r2SCAN+D4 gives SeOBr2 (Pmn21) a calculated band gap of 2.8 eV.
DFT-HSE06 predicts that IrTeBr (C2/m) has a calculated band gap of 1.5 eV.
DFT-HSE06 predicts that LiPrO2 (P4/mmm) (remark: 4f levels left out) has a calculated band gap of 2.0 eV.
an optimally tuned hybrid with spin-orbit coupling predicts that ZnZrB2O6 (R-3) has a calculated band gap of 7.1 eV.
DFT-HSE06 predicts that the rubidium copper tantalum selenide RbCu2TaSe4 (Ama2) has a calculated band gap of 2.6 eV.
r2SCAN+rVV10 gives B2 TlCl a calculated band gap of 2.4 eV. Experiment gives TlCl (Pm-3m) a band gap of 3.2 eV (cubic).
optB86b-vdW predicts that the thallium indium selenide TlInSe2 (Cmc2_1) has a calculated band gap of 1.1 eV. As measured, TlInSe2 (I4/mcm) has a band gap of 1.2 eV (indirect).
DFT-HSE06 gives CsAgSe (Pnma) a calculated band gap of 3.0 eV.
DFT-HSE06 gives BaRa2TeO6 (Fm-3m) a calculated band gap of 5.1 eV.
DFT-HSE06 gives Pb2AuI7 (P-1) a calculated band gap of 1.4 eV.
r2SCAN+rVV10 predicts that LaMn2O6H (Cm) has a calculated band gap of 2.3 eV.
DFT-r2SCAN gives the niobium cobalt boride NbCoB (P-62m) a calculated band gap of 0.0 eV.
DFT-HSE06 predicts that the cesium platinum chloride Cs2PtCl4 (P4/mmm) has a calculated band gap of 3.6 eV.
HSEsol gives Ca3Ba3P2S4 (P-62m) a calculated band gap of 1.4 eV.
DFT-HSE06 gives KCuZnTe2 (I-4m2) a calculated band gap of 2.0 eV.
DFT-HSE06 predicts that the erbium chloride ErCl3 (Pnma) (remark: 4f levels left out) has a calculated band gap of 5.5 eV.
DFT-r2SCAN gives FeIr intermetallic (P4/mmm) (ISPIN = 1) a calculated band gap of 0.0 eV.
DFT-r2SCAN gives BaZn2Ge2O7 (Cmcm) a calculated band gap of 3.4 eV.
DFT-HSE06 gives the silver palladium fluoride AgPdF3 (Imma) a calculated band gap of 3.4 eV.
DFT-r2SCAN predicts that LaRu4Be4 intermetallic (P4_2/n) has a calculated band gap of 0.0 eV.
DFT-PBE gives the beryllium tungsten nitride Be5W2N6 (P3m1) a calculated band gap of 1.3 eV.
PBE0 gives NaLiGeF6 (P312) a calculated band gap of 9.6 eV.
DFT-r2SCAN gives the niobium tin boride Nb2SnB (P6_3/mmc) a calculated band gap of 0.0 eV.
DD-r2SCANH with spin-orbit coupling predicts that elpasolite ScNaCs2F6 (Fm-3m) has a calculated band gap of 12.7 eV.